H-doped α-Ga2O3 (space group R-3c), 1.04% H on the O sublattice, 6.5×10²⁰ cm⁻³ (periodic array of neutral dopants, at the undoped r2SCAN lattice, no spin-orbit coupling) was studied in LAK on r2SCAN geometries (remark: not checked against measurements; the Fermi level is uncertain), where its E_F − E_C equals 0.786 eV.
I-substituted CdTe (F-43m, 6.25% I occupancy on the Te site, 9.0×10²⁰ cm⁻³) (periodic array of neutral dopants, at the undoped r2SCAN+rVV10 lattice, no spin-orbit coupling) was studied in TASK on r2SCAN geometries (remark: not checked against measurements; the sampled k-points may miss some valleys), where its E_F − E_C equals 1.024 eV.
Within TASK on r2SCAN geometries, Sn-substituted AlP (F-43m, 1.56% Sn occupancy on the Al site, 3.8×10²⁰ cm⁻³) (periodic array of neutral dopants, at the undoped r2SCAN lattice, no spin-orbit coupling) (remark: not checked against measurements) is found to have an E_F − E_CBM of the pure host at equal electron concentration with a homogeneous compensating background charge of 0.247 eV.
wurtzite CdS (P63mc) with I on 2.78% of the S sites (5.5×10²⁰ cm⁻³) (periodic array of neutral dopants, at the undoped r2SCAN+rVV10 lattice, no spin-orbit coupling) was studied in DFT (r2SCAN) (remark: not checked against measurements), where its E_F − E_CBM of the pure host at equal electron concentration with a homogeneous compensating background charge equals 0.950 eV.
Within HSE06 on r2SCAN geometries, cubic BN (F-43m) doped with Sn on 1.56% of the B sites (1.3×10²¹ cm⁻³) (periodic array of neutral dopants, at the undoped r2SCAN lattice, no spin-orbit coupling) (remark: not checked against measurements) is found to have an E_F − E_C of 0.481 eV.
Within DFT (r2SCAN), cubic BN (F-43m) doped with S on 1.56% of the N sites (1.3×10²¹ cm⁻³) (periodic array of neutral dopants, at the undoped r2SCAN lattice, no spin-orbit coupling) (remark: not checked against measurements) is found to have an E_F − E_CBM of the pure host at equal electron concentration with a homogeneous compensating background charge of 0.481 eV.
α-Ga2O3 (R-3c) doped with F on 4.17% of the O sites (2.6×10²¹ cm⁻³) (periodic array of neutral dopants, at the undoped r2SCAN lattice, no spin-orbit coupling) was studied in HSE06 on r2SCAN geometries (remark: not checked against measurements), where its E_F relative to the CB edge (undoped host, rigid bands, equal number of added electrons) equals 1.841 eV and its Fermi-level density of states N(E_F) for the same number of electrons in rigid host bands equals 2.9e+21 per eV per cm³.
Within DFT (r2SCAN), BAs (space group F-43m) doped with S to 2.3×10²¹ cm⁻³ (6.25% substitution of As) (periodic array of neutral dopants, at the undoped r2SCAN lattice, no spin-orbit coupling) (remark: not checked against measurements) is found to have an E_F relative to the CB edge (undoped host, rigid bands, equal number of added electrons) of 0.440 eV and a Fermi-level density of states N(E_F) for the same number of electrons in rigid host bands of 9.4e+21 per eV per cm³.
V-doped ZnO (P63mc, 1.39% of Zn sites substituted, 5.9×10²⁰ cm⁻³) (periodic array of neutral dopants, at the undoped r2SCAN lattice, no spin-orbit coupling) was studied in LAK on r2SCAN geometries (remark: not checked against measurements), where its E_F − E_C equals 0.816 eV.
Within TASK on r2SCAN geometries, AlP (space group F-43m) doped with Se to 1.5×10²¹ cm⁻³ (6.25% substitution of P) (periodic array of neutral dopants, at the undoped r2SCAN lattice, no spin-orbit coupling) (remark: not checked against measurements) is found to have an E_F relative to the CB edge (undoped host, rigid bands, equal number of added electrons) of 0.550 eV and a Fermi-level density of states N(E_F) for the same number of electrons in rigid host bands of 5.1e+21 per eV per cm³.
Within HSE06 on r2SCAN geometries, AlP (F-43m) with Te on 6.25% of the P sites (1.5×10²¹ cm⁻³) (periodic array of neutral dopants, at the undoped r2SCAN lattice, no spin-orbit coupling) (remark: not checked against measurements) is found to have an E_F relative to the CB edge (undoped host, rigid bands, equal number of added electrons) of 0.534 eV and a Fermi-level density of states N(E_F) for the same number of electrons in rigid host bands of 5.2e+21 per eV per cm³.
Within LAK on r2SCAN geometries, arsenic-doped Si3Ge (P-4m2) containing 3.8×10²⁰ cm⁻³ of substitutional As_Si (1.04% of that sublattice) (ordered alloy, periodic array of neutral dopants, site beside 2 Si and 2 Ge, at the undoped r2SCAN lattice, site symmetry mm2, no spin-orbit coupling) (remark: not checked against measurements; another form is close in energy, and other methods may prefer it; the sampled k-points may miss some valleys) is found to have an E_F − E_CBM of the pure host at equal electron concentration with a homogeneous compensating background charge of 0.266 eV.
ZnSe (space group F-43m) doped with I to 1.4×10²¹ cm⁻³ (6.25% substitution of Se) (periodic array of neutral dopants, at the undoped r2SCAN lattice, no spin-orbit coupling) was studied in TASK on r2SCAN geometries (remark: not checked against measurements), where its E_F relative to the CB edge (undoped host, rigid bands, equal number of added electrons) equals 1.207 eV and its Fermi-level density of states N(E_F) for the same number of electrons in rigid host bands equals 6.3e+21 per eV per cm³.
Within TASK on r2SCAN geometries, Zn2SnO4 (P4122) with Ti on 12.5% of the Zn sites (3.1×10²¹ cm⁻³) (periodic array of neutral dopants, site beside 6 O, at the undoped r2SCAN lattice, no spin-orbit coupling) (remark: not checked against measurements; the band is ill-defined, so it's taken as rigid; the Fermi level is uncertain; dopant states pin the Fermi level, so the carrier count is an estimate) is found to have an E_F − E_C of 1.521 eV.
Within DFT (r2SCAN), Zn2SnO4 (P4122) with F on 6.25% of the O sites (3.1×10²¹ cm⁻³) (periodic array of neutral dopants, site beside 3 Zn and 1 Sn, at the undoped r2SCAN lattice, site symmetry 1, no spin-orbit coupling) (remark: not checked against measurements; another form is close in energy, and other methods may prefer it; the Fermi level is uncertain) is found to have an E_F − E_C of 1.840 eV.
Within LAK on r2SCAN geometries, α-Ga2O3 (R-3c) doped with Si on 3.12% of the Ga sites (1.3×10²¹ cm⁻³) (periodic array of neutral dopants, at the undoped r2SCAN lattice, no spin-orbit coupling) (remark: not checked against measurements) is found to have an E_F relative to the CB edge (undoped host, rigid bands, equal number of added electrons) of 1.258 eV and a Fermi-level density of states N(E_F) for the same number of electrons in rigid host bands of 2e+21 per eV per cm³.